DFT results

InAlPAs (space group P3m1), -0.5% biaxial strain in the (0001) plane
functional: SevenNet-0+D3(BJ) (machine-learned potential)
strain energy: 0.483 meV/atom
mean in-plane stress σ_∥ (positive = tensile): -0.643 GPa

Ru5CuAl6 (space group Cmmm)
functional: DFT (PBEsol)
calculated band-gap energy: 0.00 eV

NbSSe, 2D form, isotropic in-plane strain of +1%
functional: DFT (PBEsol)
remark: doubtful
electron work function: 5.72 eV

NaEuZn2 (space group P4/mmm, #123), external pressure of 1 GPa
functional: PET-OMat-S (machine-learned potential)
V/N: 24.2 Å3/atom